## BaAgNiAl5 (C2)
PBEsol results
near-Fermi-level density of states (DOS, window half-width ≈ 0.4 eV): 0.322 states/eV per atom

## tetragonal NpRh2Si2 (I4/mmm)
OFR2 results
near-Fermi-level density of states (DOS, window half-width ≈ 0.2 eV): 1.043 states/eV per atom
spin polarisation in the vicinity of the Fermi level: 55.30 %
largest atomic spin magnetic moment: 3.640 μB

## Ce2NOCl (P3m1), P3m1 order with 50% unlike pairs
PBEsol results
ρ_calc: 6.159 g/cm3
average nearest-neighbour interatomic distance: 2.431 Å
lattice parameter a: 7.847 Å
unit cell dimension c: 6.992 Å

## monoclinic PbZn4S2Te3 (Cm), using the CdZn4S2Te3 cell parameters
LAK results
computed energy band gap: 1.78 eV

## alpha-SrSiO3 (C2/c), -1% biaxial strain in the (010) plane
PBEsol results
computed energy band gap: 4.66 eV

## trigonal MgPbSnSe3 (P3m1)
evGW0@r2SCAN results
computed energy band gap: 0.53 eV

## rhombohedral DyInCu3Au (R3m)
GAM results
computed energy band gap: 0.00 eV

## orthorhombic Zn3STe2 (C222), under biaxial strain of -2.25% in the (001) plane, other dimensions fixed
Stillinger-Weber (force field) results
remark: doubtful: it relaxed to a cell whose proportions differ from the given one's by over 8%
strain energy Es: 18.53 meV/atom
avg. in-plane stress (+ = tension): -5.992 GPa

## tetragonal Ta3Ag2 (I4/mmm)
PBEsol results
computed energy band gap: 0.00 eV

## MnCu3Fe6Al6 (C2), -0.5% biaxial strain in the (010) plane
PBEsol results
net spin moment: 0.19 μ_B/atom

## Sc3WN4 (P2/c)
PET-OMat-S (machine-learned potential) results
volume per atom: 10.9 Å3/atom

## orthorhombic SnGe5C2 (Pmm2)
PBEsol+SOC results
near-Fermi-level density of states (DOS, window half-width ≈ 0.2 eV): 0.052 states/eV per atom